Calculated properties

compound	space group	system	method	remark	result
transition state of the gas-phase reaction Ru(C2H5)Cp(CO)2 + SiH(OSiH3)3 → RuH(C2H5)(CO)2 + Si(OSiH3)3(cyclo[CHCHCHCHCH])	-	singlet path; second reactant: a molecular model of a hydride; surface modeled: silica	ωB97X-D3(BJ)	-	Si-C distance (forming bond) 1.93 Å; Si-C Mayer bond order (forming bond) 0.89
C	Fd-3m	Cd on a lattice site (Cd_C), net spin 2 μB at charge 0 and 1 μB at charge -1	DD-r2SCAN	-	mass-weighted displacement ΔQ between the charge states (0/-1) 0.62 amu^½ Å; largest displacement of an atom between the charge states (0/-1) 0.04 Å
ordinary-density a-SiO2 constructed with a bond-switching algorithm	-	one Cl2 molecule, at one cell's bottleneck, in a ring of 8 Si and 8 O atoms, centred 2.34 Å from the nearest atom of the undisturbed glass, closest contact Cl to O 2.75 Å, at the transition state	r2SCAN+rVV10	the glass is a bond-switching model	harmonic wavenumber of the guest with the glass held still (highest mode) 560 cm-1; harmonic wavenumber of the guest with the glass held still (2nd highest mode) 220 cm-1; harmonic wavenumber of the guest with the glass held still (3rd highest mode) 170 cm-1; harmonic wavenumber of the guest with the glass held still (4th highest mode) 140 cm-1; harmonic wavenumber of the guest with the glass held still (5th highest mode) 70 cm-1
a single Ir adatom on bare C54-TiSi2(001)	-	-	rev-vdW-DF2	the same calculation in r2SCAN+rVV10 missed its lab check on barriers; the adatom is metastable, as it's lower once it enters or rearranges the surface; it may sink or react before it hops; the thin slab distorts; the surface is metastable, as it has a lower form	hopping diffusion barrier in the easiest direction 0.506 eV